First-principles data

Compound  Space group  System  Theory  Remark  Result
HgSbS3  -  sheet  GGA-PBE  -  VBM depth below vacuum 6.17 eV
δ-TiN(001)  -  thickness t = 4.2 Å  LDA  -  γ_surf 1.85 J/m2
NbWO4  I-4m2, #119  -  GGA-PBE  -  average DOS within approximately ±0.2 eV of the Fermi level 0.247 states/eV per atom
Al4AsP3  P-43m, #215  neutral Al monovacancy, 32-atom host supercell, chemical potentials taken from the elemental phases  SCAN  doubtful: it includes the strain energy of another functional's geometry  formation energy 5.21 eV
Pb3SSeTe(11-20)  P3m1, #156  thickness t = 8.6 Å  r²SCAN  -  CBM depth below vacuum 3.51 eV
Tl2AlInSe4  I-42m, #121  -  rev-vdW-DF2  -  mh* (harmonic average over directions) 0.544 m_e; G_VRH 14.44 GPa; VRH-averaged elastic modulus E 37.28 GPa; highest Gamma-point phonon wavenumber of the calculated cell 337.9 1/cm; Poisson's ratio from the Hill-averaged bulk and shear moduli 0.291; aggregate compressional wave velocity VP 2.754 km s⁻¹
TiMo5(100)  P2/m, #10  thickness t = 8.3 Å  GGA-PBE  -  γ_surf 3.19 J/m2
perovskite NaMgF3(001)  Pnma, #62  thickness t = 10.7 Å  r2SCAN+rVV10  -  VBM depth below vacuum 8.42 eV